Simulation summary

Within DFT-r2SCAN, the (221) surface plane of tetragonal Ta2MnB2 (P4/mbm) is found to have a vacuum work function of 4.24 eV.
Mn3Co2 (I4/mmm) was studied in DFT-PBEsol, where its phonon contribution to the resistivity at room temperature along the best-conducting axis equals 47.10 μΩ-cm, its magnitude of the mean phonon-limited current spin polarization equals 0.00 % and its phonon-limited current spin polarization P, maximized over direction equals 0.00 %.